Calculated properties

We ran DFT-PBEsol on Ga3Ni3Co3ZrHf2 (Imm2) and found that its mean atomic volume is 13 A^3/atom. When Al2B4N3P3 (C222) (uniaxial strain ∥ [100]: +1.5%) is calculated with PET-OMat-S (machine-learned potential), the E_strain is 2.252 meV per atom and the uniaxial stress (+ tensile, − compressive) is 4.694 GPa. We ran MACE-MPA-0 (machine-learned potential) on PdTiZr (P4/nmm) and found that its G_Hill is 35.23 GPa, its Young's modulus (Voigt–Reuss–Hill average) is 96.49 GPa, its C11 is 163.2 GPa, its C12 is 86.21 GPa, its C13 is 113.7 GPa and its C33 is 159.5 GPa. When AgYSeS (P3m1) (biaxially strained by -1% in the (0001) plane) is calculated with DFT-r2SCAN, the E_strain is 1.608 meV per atom and the mean biaxial stress (tension positive) is -1.044 GPa. When Zr3As4 (I-43d) is calculated with PET-OMat-S (machine-learned potential), the lowest ω_opt(Γ) (< 0 if imaginary) is 75.95 1/cm. We ran DFT (LDA) on InLaSe2 (R3m) and found that its hole effective mass (harmonic mean over directions) is 0.291 m_e. We ran DFT-r2SCAN on L12 Ni3Mn (Pm-3m) (uniaxial strain ∥ [001]: -1%) (remark: without LO-TO splitting) and found that its highest optical phonon frequency at Γ is 303 1/cm. We ran DFT-PBEsol on GeNbSi2C3Sn (Cm) (remark: without LO-TO splitting) and found that its highest optical phonon frequency at Γ is 762 1/cm. We ran DFT-r2SCAN on ordered Cd0.5Hg0.5Se (Pmn21) and found that its mean atomic volume is 29 A^3/atom. We ran MN12-L on ScGeS (P4/nmm) and found that its DOS within ~0.2 eV of EF is 0.310 states/eV per atom. We ran DFT-PBEsol on wurtzite InSb (P63mc) (uniaxial strain ∥ [0001]: +1.5%) and found that its E_strain is 1.797 meV per atom and its uniaxial stress (+ tensile, − compressive) is 1.109 GPa. We ran DFT-HSE06 on Sr2MgCdAl8 (Immm) and found that its mean atomic volume is 23 A^3/atom. We ran DFT (LDA) on AgAuCd2 (Fm-3m) and found that its DOS within ~0.2 eV of EF is 0.251 states/eV per atom and its average vF is 14.46 10⁵ m/s. We ran DFT (LDA) on LuCoC2 (Amm2) (+1.5% shear strain between [001] and [010]) and found that its DOS within ~0.2 eV of EF is 0.397 states/eV per atom. When ScYSi2 (Amm2) is calculated with DFT-HSE06, the mean atomic volume is 20 A^3/atom. We ran r²SCAN+D3(BJ)-ATM on AgCuSc2Se4 (I-42m) and found that its electron effective mass m* is 1.69 m_e. We ran DFT (LDA) on SnHfS2Te2 (P3m1) (uniaxial strain ∥ [11-20]: +3%) and found that its DOS within ~0.2 eV of EF is 0.228 states/eV per atom. When CrSe (P63/mmc) is calculated with DFT-PBEsol (remark: not the ground state), the ρ is 6.416 g/cm³, the mean nearest-neighbour distance is 2.569 Å, the lattice parameter a is 3.669 Å, the lattice constant c is 5.816 Å and the average distance from the Cr site to its 6 nearest neighbors is 2.569 Å. Experiment gives CrSe (P63/mmc) a density of 6.1 g/cm³ (hexagonal, 298 K) and a = 3.69, c = 6.05 Å (NiAs type). When MoAu5 (Cmmm) is calculated with EAM (force field) (remark: not the ground state), the lowest ω_opt(Γ) (< 0 if imaginary) is 67.68 1/cm. We ran r²SCAN+D3(BJ)-ATM on Sc2Mg2N2SO (I4/mmm) and found that its electron effective mass m* is 0.32 m_e. When AlAgTe2 (I-42d) (biaxially strained by +0.8% in the (110) plane) is calculated with DFT-r2SCAN, the strain component in the direction normal to (110) is -0.715 %. When BiSAt (P21/m) is calculated with rVV10, the lowest ω_opt(Γ) (< 0 if imaginary) is 36.61 1/cm. When BeS (P-3m1) (biaxially strained by -2% in the (0001) plane) is calculated with r²SCAN+D3(BJ), the lowest ω_opt(Γ) (< 0 if imaginary) is 174.2 1/cm. When Be4Zn4S5Se3 (P3m1) is calculated with PET-MAD-S 1.6 (machine-learned potential), the bulk modulus K is 77 GPa.